Simulation summary

Formula & Space group & System & Functional & Remark & Result \\
\hline
D019 La$_{3}$Al & - & geometry optimized at the r²SCAN level & DFT-HSE06 & - & G/A (ballistic) across (0001) 0.378 ×10¹⁵ S/m²; G/A (ballistic) across (10$\bar{1}$0) 0.527 ×10¹⁵ S/m²; G/A (ballistic) across (11$\bar{2}$0) 0.520 ×10¹⁵ S/m²; G/A (ballistic) across (10$\bar{1}$1) 0.472 ×10¹⁵ S/m² \\
Ta$_{3}$B$_{4}$ & Immm, orthorhombic & relaxed using the r2SCAN functional, a the shortest axis and c the longest & r2SCAN with spin–orbit coupling & - & G/A (ballistic) across (001) 0.581 ×10¹⁵ S/m²; G/A (ballistic) across (100) 0.751 ×10¹⁵ S/m²; G/A (ballistic) across (010) 0.676 ×10¹⁵ S/m²; G/A (ballistic) across (110) 0.683 ×10¹⁵ S/m²; G/A (ballistic) across (101) 0.745 ×10¹⁵ S/m²; G/A (ballistic) across (011) 0.671 ×10¹⁵ S/m² \\
Y$_{3}$Ni$_{4}$B$_{4}$C$_{3}$ & I4/mmm, tetragonal & geometry optimized at the r²SCAN level & DFT-HSE06 & - & G/A (ballistic) across (001) 0.237 ×10¹⁵ S/m²; G/A (ballistic) across (100) 0.391 ×10¹⁵ S/m²; G/A (ballistic) across (110) 0.423 ×10¹⁵ S/m²; G/A (ballistic) across (101) 0.389 ×10¹⁵ S/m²; G/A (ballistic) across (111) 0.422 ×10¹⁵ S/m² \\
Mg2Pb & Pnma & r2SCAN structure, axes b < a < c & r2SCAN with spin–orbit coupling & - & G/A (ballistic) across (001) 0.215 ×10¹⁵ S/m²; G/A (ballistic) across (100) 0.249 ×10¹⁵ S/m²; G/A (ballistic) across (010) 0.250 ×10¹⁵ S/m²; G/A (ballistic) across (110) 0.255 ×10¹⁵ S/m²; G/A (ballistic) across (101) 0.240 ×10¹⁵ S/m²; G/A (ballistic) across (011) 0.246 ×10¹⁵ S/m² \\
orthorhombic Ni$_{3}$Sn$_{2}$ & - & r2SCAN-relaxed structure, b < a < c & DFT-PBEsol & - & G/A (ballistic) across (111) 0.520 ×10¹⁵ S/m² \\
CaPt$_{5}$ & P6/mmm, hexagonal & geometry optimized at the r²SCAN level & DFT-PBEsol & - & G/A (ballistic) across (0001) 0.722 ×10¹⁵ S/m²; G/A (ballistic) across (10$\bar{1}$0) 0.521 ×10¹⁵ S/m²; G/A (ballistic) across (11$\bar{2}$0) 0.531 ×10¹⁵ S/m²; G/A (ballistic) across (10$\bar{1}$1) 0.710 ×10¹⁵ S/m² \\
A15 Nb$_{3}$Os & Pm$\bar{3}$n, cubic & geometry optimized at the r²SCAN level & DFT-r2SCAN & - & G/A (ballistic) across (001) 0.644 ×10¹⁵ S/m²; G/A (ballistic) across (110) 0.694 ×10¹⁵ S/m²; G/A (ballistic) across (111) 0.726 ×10¹⁵ S/m² \\
NaCl-type scandium monosulfide & - & geometry optimized at the r²SCAN level & DFT-HSE06 & - & G/A (ballistic) across (001) 0.808 ×10¹⁵ S/m²; G/A (ballistic) across (110) 0.883 ×10¹⁵ S/m²; G/A (ballistic) across (111) 0.914 ×10¹⁵ S/m² \\
CsCl-type SrCd & - & geometry optimized at the r²SCAN level & DFT-r2SCAN & - & G/A (ballistic) across (001) 0.484 ×10¹⁵ S/m²; G/A (ballistic) across (110) 0.548 ×10¹⁵ S/m²; G/A (ballistic) across (111) 0.586 ×10¹⁵ S/m² \\
LuNiAl$_{4}$ & Cmcm, orthorhombic & r2SCAN-optimized geometry with lattice parameters a < c < b & DFT-r2SCAN & - & G/A (ballistic) across (111) 0.540 ×10¹⁵ S/m² \\
NbRhP & Pnma, orthorhombic & r2SCAN-relaxed structure, b < a < c & DFT-PBEsol & - & G/A (ballistic) across (001) 0.432 ×10¹⁵ S/m²; G/A (ballistic) across (100) 0.452 ×10¹⁵ S/m²; G/A (ballistic) across (010) 0.523 ×10¹⁵ S/m²; G/A (ballistic) across (110) 0.501 ×10¹⁵ S/m²; G/A (ballistic) across (101) 0.440 ×10¹⁵ S/m²; G/A (ballistic) across (011) 0.504 ×10¹⁵ S/m² \\
LuB$_{2}$C & Pbam, orthorhombic & geometry optimized at the r²SCAN level, axis convention c < a < b & LAK & - & G/A (ballistic) across (111) 0.453 ×10¹⁵ S/m² \\
Au$_{2}$InGa$_{2}$ & P6$_{3}$/mmc, hexagonal & - & DFT-PBEsol & not checked against measurements & G/A (ballistic) across (0001) 0.505 ×10¹⁵ S/m²; G/A (ballistic) across (10$\bar{1}$0) 0.687 ×10¹⁵ S/m²; G/A (ballistic) across (11$\bar{2}$0) 0.698 ×10¹⁵ S/m²; G/A (ballistic) across (10$\bar{1}$1) 0.678 ×10¹⁵ S/m²; average Sharvin conductance per unit area over all plane orientations 0.628 ×10¹⁵ S/m² \\
B2 AgZn & - & - & LAK & not checked against measurements & G/A (ballistic) across (001) 0.908 ×10¹⁵ S/m²; G/A (ballistic) across (110) 0.890 ×10¹⁵ S/m²; G/A (ballistic) across (111) 0.945 ×10¹⁵ S/m²; average Sharvin conductance per unit area over all plane orientations 0.913 ×10¹⁵ S/m² \\
B2 LuPd & - & - & TASK & not checked against measurements & G/A (ballistic) across (001) 0.797 ×10¹⁵ S/m²; G/A (ballistic) across (110) 0.901 ×10¹⁵ S/m²; G/A (ballistic) across (111) 0.942 ×10¹⁵ S/m²; average Sharvin conductance per unit area over all plane orientations 0.892 ×10¹⁵ S/m² \\
Ru$_{2}$Si & Pnma, orthorhombic & - & TASK & not checked against measurements & G/A (ballistic) across (111) 0.641 ×10¹⁵ S/m²; average Sharvin conductance per unit area over all plane orientations 0.611 ×10¹⁵ S/m² \\
tetragonal palladium(II) oxide & - & geometry optimized at the r²SCAN level & DFT-PBEsol & it has a gap, or nearly one, in some functional, so may be no metal & G/A (ballistic) across (001) 0.124 ×10¹⁵ S/m²; G/A (ballistic) across (100) 0.176 ×10¹⁵ S/m²; G/A (ballistic) across (110) 0.182 ×10¹⁵ S/m²; G/A (ballistic) across (101) 0.168 ×10¹⁵ S/m²; G/A (ballistic) across (111) 0.177 ×10¹⁵ S/m² \\
BaAl$_{2}$Si$_{2}$ & Cmcm, orthorhombic & r2SCAN-optimized geometry with lattice parameters a < c < b & LAK & - & G/A (ballistic) across (001) 0.0804 ×10¹⁵ S/m²; G/A (ballistic) across (100) 0.125 ×10¹⁵ S/m²; G/A (ballistic) across (010) 0.112 ×10¹⁵ S/m²; G/A (ballistic) across (110) 0.125 ×10¹⁵ S/m²; G/A (ballistic) across (101) 0.120 ×10¹⁵ S/m²; G/A (ballistic) across (011) 0.0959 ×10¹⁵ S/m² \\
La$_{11}$Ni$_{4}$In$_{9}$ & Cmmm, orthorhombic & geometry optimized at the r²SCAN level, axis convention c < a < b & DFT-r2SCAN & - & G/A (ballistic) across (001) 0.345 ×10¹⁵ S/m²; G/A (ballistic) across (100) 0.137 ×10¹⁵ S/m²; G/A (ballistic) across (010) 0.156 ×10¹⁵ S/m²; G/A (ballistic) across (110) 0.149 ×10¹⁵ S/m²; G/A (ballistic) across (101) 0.338 ×10¹⁵ S/m²; G/A (ballistic) across (011) 0.343 ×10¹⁵ S/m² \\
L12 Cu3Au & Pm-3m & r2SCAN structure & LAK & - & G/A (ballistic) across (001) 0.806 ×10¹⁵ S/m²; G/A (ballistic) across (110) 0.860 ×10¹⁵ S/m²; G/A (ballistic) across (111) 0.856 ×10¹⁵ S/m² \\
BaPtSi3 & I4mm & r2SCAN structure & DFT-PBEsol & - & G/A (ballistic) across (001) 0.339 ×10¹⁵ S/m²; G/A (ballistic) across (100) 0.486 ×10¹⁵ S/m²; G/A (ballistic) across (110) 0.485 ×10¹⁵ S/m²; G/A (ballistic) across (101) 0.474 ×10¹⁵ S/m²; G/A (ballistic) across (111) 0.476 ×10¹⁵ S/m² \\
C54 TiSi2 & Fddd & with a the shortest axis and c the longest & DFT-HSE06 & not checked against measurements & G/A (ballistic) across (001) 0.522 ×10¹⁵ S/m²; G/A (ballistic) across (100) 0.645 ×10¹⁵ S/m²; G/A (ballistic) across (010) 0.580 ×10¹⁵ S/m²; G/A (ballistic) across (110) 0.633 ×10¹⁵ S/m²; G/A (ballistic) across (101) 0.620 ×10¹⁵ S/m²; G/A (ballistic) across (011) 0.599 ×10¹⁵ S/m² \\
SrRh2Ge2 & I4/mmm & r2SCAN structure & DFT-PBEsol & - & G/A (ballistic) across (001) 0.410 ×10¹⁵ S/m²; G/A (ballistic) across (100) 0.324 ×10¹⁵ S/m²; G/A (ballistic) across (110) 0.325 ×10¹⁵ S/m²; G/A (ballistic) across (101) 0.351 ×10¹⁵ S/m²; G/A (ballistic) across (111) 0.333 ×10¹⁵ S/m² \\
LaIrP & I4$_{1}$md, tetragonal & geometry optimized at the r²SCAN level & DFT-PBEsol & - & G/A (ballistic) across (001) 0.311 ×10¹⁵ S/m²; G/A (ballistic) across (100) 0.362 ×10¹⁵ S/m²; G/A (ballistic) across (110) 0.419 ×10¹⁵ S/m²; G/A (ballistic) across (101) 0.376 ×10¹⁵ S/m²; G/A (ballistic) across (111) 0.422 ×10¹⁵ S/m² \\